Calculated properties

We ran RPBE on r²SCAN geometries on an extra Nb atom in amorphous Ru37Ta37N26 (relaxed from the largest voids, mean over sites) (remark: not checked against measurements; a learned potential made the glass) and found that its solution energy with respect to elemental bulk Nb is 0.11 eV. We ran HSE06 ΔSCF on r²SCAN geometries on the platinum–antimony complex ($\mathrm{Pt_{Si}}$–$\mathrm{Sb_{Si}}$) in diamond cubic silicon [Fd-3m, cubic] (charge -1, atom: Si with 1 Pt at 2.31 Å and 3 Si at 2.32 to 2.33 Å, 2.3 Å from the defect) (remark: such values missed their lab check; the ground state's spin is unsure; one k-point can split like atoms by about 0.3 eV; the frozen core may make Si's shifts 10 to 20% too large) and found that its Si 2p core-level binding energy shift from the defect-free crystal is -1.07 eV. When the reaction HfHCpCl2* → HfHCl2* + (Cp)* on Hf/N-terminated HfN(100) is calculated with rev-vdW-DF2 (remark: this method missed its lab check; DFT didn't follow the whole path), the activation barrier relative to the adsorbed reactant is 1.44 eV. When the etch step *Zn + *OH + HF(g) + NH3(g) → *Zn-F + H2O(g) + NH3(g) (HF turning OH into H2O, with NH3 as the proton's relay) on hydroxylated wurtzite ZnO(0001) with 5.6 bridging OH per nm² (supercell cross-section 1.08 nm²) is calculated with r²SCAN+rVV10 (remark: the polar slab has an unscreened field), the position of the slab's highest filled level prior to reaction, with the vacuum level set to zero is -4.23 eV, the energy of the lowest unoccupied state of the initial slab, referenced to vacuum is -2.70 eV, the highest occupied eigenvalue of the reacted slab, referenced to the vacuum level, with no gas-phase products present is -5.52 eV and the position of the slab's lowest empty electronic level after the step and loss of any gaseous product (vacuum level set to zero) is -3.96 eV. When an O vacancy near the interface of HfO2/SiO2 on Si(110) (0.4 Å into the amorphous SiO2 from interface 3, the second interface of SiO2 with HfO2, total charge 0, reaction: Si-Si + H2 → Si-H + H-Si) is calculated with DFT (r2SCAN) (remark: one path at one site in one model; not checked against measurements), the barrier height for the reverse reaction is 2.44 eV. When gaseous AlCl3(NHMe2) (name: trichloro(dimethylamine)aluminium) is calculated with binary-encounter-Bethe (BEB) theory on G0W0 levels//ωB97X-D3(BJ) (remark: not checked against measurements), the total cross section for ionization by electron impact at 100 eV is 20.3 Å², the total cross section for ionization by electron impact at 200 eV is 15.7 Å², the total cross section for ionization by electron impact at 500 eV is 9.01 Å² and the total cross section for ionization by electron impact at 1000 eV is 5.41 Å². We ran DFT (PBEsol) on the band of the bend of OH bonded to Si (the lower in wavenumber of 2 such; one mode per cell) at the reacting site before the step O-Ru(EtCp)* + N2H4 → O-Ru(NHNH2)* + EtCpH (earlier: Ru(EtCp)(dmpd) binds at O-H and loses dmpd as Hdmpd; dmpd = 2,4-dimethylpentadienyl) on α-cristobalite SiO2(101) with 4.9 single silanols per nm² (1.6 nm² cell) (remark: not checked against measurements; another conformer than in r2SCAN+rVV10; rough, from few k-points) and found that its infrared intensity per cell, sum of the two in-plane polarizations is 110 km/mol. We ran DFT (r2SCAN) on argon hopping between interstitial positions in ruthenium monosilicide (RuSi) [Pm-3m, cubic] (at the energy minimum Ar displaces one Si atom and sits on its lattice site) (remark: not checked against measurements; the small cell strains the interstitial, raising its energy; the small cell strains the saddle, raising its energy) and found that its classical energy barrier to three-dimensional migration (no ZPE) is 1.60 eV and its zero-point-corrected energy barrier to three-dimensional migration is 1.58 eV.